Calculated properties

Task: estimate the AM05 result for BaLa2Co (R-3m).
Answer: formation energy 0.0 eV per atom

Task: estimate the r²SCAN result for AlGa3P2SbAs (#1) (at 2 GPa).
Answer: m_h* (harmonic average over directions) 0.206 m₀